Calculated properties

With DFT-r2SCAN, we obtain for V₂ReMn (space group Fm3̄m) a net spin moment of 0.04 μB/atom.